Calculated properties

Within HSE06, RbBaSbCl6 (space group No. 149) is found to have a ΔEf of -1.78 eV per atom.